DFT results

Task: estimate the HSEsol result for Cs2NaSb7 [P1].
Answer: theoretical smallest direct gap 1.35 eV and crystal density 4.53 g/cm3

Task: estimate the DFT-HSE06 result for Na2SiSe3 [Cmc2_1].
Answer: theoretical smallest direct gap 3.38 eV

Task: estimate the DFT-HSE06 result for Au5S2Br [Cmme].
Answer: theoretical energy band gap 2.44 eV

Task: estimate the r2SCAN+U+rVV10 result for perovskite KVF3 [Pm-3m].
Answer: E_form -3.08 eV per atom

Q: What does DFT-PBE give for La5Ru2Sn [I4/mcm]?
A: The crystal density is 7.27 g/cm3, the energy relative to the most stable decomposition products is -30 meV per atom, the E_coh is 5.16 eV per atom and the N(E_F) is 1.11 per eV per atom.

Task: estimate the r2SCAN+rVV10 result for BaPb2Cl6 [P-6].
Answer: V/N 26.1 Å3/atom

Task: estimate the DFT-PBE result for CoRuF6 [P312].
Answer: magnetization M 0.62 μB per atom

Q: What does PBE+U give for LiCrVO3 [C2/m]?
A: The largest local moment is 2.45 μ_B, the net magnetization is 0.61 T and the energetic preference for ferromagnetism over the lowest-lying alternative ordering is -148 meV per magnetic atom.